Q: What does r²SCAN give for Nb replacing Si at a full screw dislocation in Si (elemental silicon) in Fd-3m, #227 (Burgers vector 1/2⟨110⟩, line along ⟨110⟩, core structure: glide set, reconstructed with a double period, one defect per 15.4 Å of line) (remark: this method missed its lab check)?
A: The defect–dislocation interaction energy at defect charge q = 0, with attraction counted as positive is 1.72 eV.

Task: estimate the TASK result for a V_O + NH complex near the a-HfO2/a-In2O3 interface (1.3 Å into the amorphous In2O3 from interface 1) (remark: one site in one model; shallow levels aren't counted; the passivant doesn't stay bonded at the defect; the defect moves or rebonds away from this site; includes a wider rearrangement of the stack; a more oxidized form may be more stable; its depth differs with its charge).
Answer: lowest-formation-energy charge state with the Fermi level at the valence band edge of amorphous In2O3 6 e

Q: What does r2SCAN with semicore states give for a Zn atom (bonded to 4 O at 1.98 to 2.10 Å) in a-InGaZnO (In:Ga:Zn = 2:1:2) (defect-free, quenched sample 6) (remark: such values missed their lab check; a learned potential made the glass)?
A: The nuclear quadrupole coupling constant C_Q of ⁶⁷Zn is 7.4 MHz.

Task: estimate the r2SCAN-D4//ωB97X-D3(BJ) result for the gas-phase reaction CoCp2 + C6H5OH → Co(OC6H5)Cp + CpH (second reactant: a molecular model of a phenolic hydroxyl; surface modeled: an oxidised carbon mask, or a resist) (remark: not checked against measurements; a ground state's spin is unsure).
Answer: enthalpy of reaction at 298 K 110.0 kJ/mol

Q: What does RPBE//rev-vdW-DF2 give for CH2CCHCHCHCCH/Rh(100) (remark: the same calculation in rev-vdW-DF2 missed its lab check)?
A: The energy of adsorption (negative = exothermic) is -4.30 eV and the ΔEf [CH4(g)/H2(g) reference] is 7.89 eV.

Task: estimate the HSE06-D3(BJ)//r2SCAN+rVV10 with a ωB97M-V cluster correction result for the reaction O-WCl4* + H2O + H2O → O-WCl3(OH)* + HCl + H2O (co-reactant's ligand exchange; following O-H* + WCl5 → O-WCl4* + HCl; the grafted W is bonded to one O and one OH of the surface) on hydroxylated α-cristobalite SiO2(101) with 4.9 single silanols per nm² (1.63 nm² cell) (remark: r2SCAN+rVV10 missed its lab check on barriers; a higher saddle may lie on the way; a lower path may exist; the saddle may be that of another motion).
Answer: surface reaction barrier from the adsorbed reactant, E_act 1.35 eV, TS energy vs. separated reactants -0.72 eV, reverse reaction barrier measured from an intermediate 0.99 eV and energetic span δE, max(Ej − Ei) with state j after state i, desorption included 2.15 eV

Task: estimate the HSE result for substitutional Si on the Hf site adjacent to substitutional Sr on the Hf site in monoclinic hafnium(IV) oxide in P21/c, #14 (charge -1, spin 1/2, about C1 symmetry, nucleus: Sr with 7 O at 2.27 to 2.61 Å, part of the defect, 4.41 Å from the atom with the most spin) (remark: this charge is never the stable one; the sign means little, as η is near 1).
Answer: ⁸⁷Sr QCC (eQV_zz/h) -96.9 MHz and electric field gradient asymmetry parameter 0.97

Task: estimate the GGA-PBEsol result for a monolayer of NbOI2-type TaOBrI (Br and I on alternate bridges, with the metals paired across Br) (relaxed from a polar start) (remark: not checked against measurements; it has no polar well).
Answer: Ev vs. top-surface vacuum level -5.254 eV and CBM energy referenced to the top-surface vacuum level -4.439 eV

Task: estimate the r2SCAN+rVV10//rev-vdW-DF2 result for BH3* → BH2* + H* on Cp-precovered Mo(110) (2.3 Cp/nm²) (1.75 nm² cell) (remark: not checked against measurements).
Answer: ΔE_rxn (species adsorbed separately) -0.22 eV

Task: estimate the RPBE//rev-vdW-DF2 result for the Langmuir–Hinshelwood step Ni(tmeda)Cl2* + Al(CH3)3* → Ni(tmeda)Cl* + Al(CH3)3Cl* on Al-terminated NiAl(100) (tmeda: tetramethylethylenediamine) (remark: the barrier may be far too high, as the path may not begin at the reactant's lowest pose; only an estimate, as no saddle converged).
Answer: energy barrier measured from the isolated adsorbed reactants 0.53 eV

Task: estimate the r²SCAN result for substitutional Au on the Ti site in rutile titanium(IV) oxide (net spin 1 μB at charge -2 and 0 μB at charge -3, in a metastable form at charge -2) (remark: other motions may carry the capture; the carrier changes its orbital on the way; depends on the cell's size; the host also self-traps holes; a lower state was found; such barriers missed their lab check, and real ones can be far lower).
Answer: Marcus barrier for hole capture in charge state -3 0.58 eV

Q: What does r2SCAN ΔSCF on r2SCAN+rVV10 geometries give for a Ti atom (in Cl3Ti; bonded to 3 Cl, and to 2 N of the surface) of the adsorbed product of the step TiCl4 → TiCl3* + Cl* on clean AlN(10-10) (coverage 1.08 per nm²) (remark: not checked against measurements; the product may have lower forms; less sure, as electrons probably drifted into a level that the hole pulls down; less sure for a transition metal in a compound)?
A: The ΔEB(Ti 2p3/2) relative to Ti bound to 4 Cl in TiCl4(g) is -3.27 eV and the Ti 2p3/2 final-state shift (screening part only) vs. Ti bonded to 4 Cl in TiCl4(g) is -1.73 eV.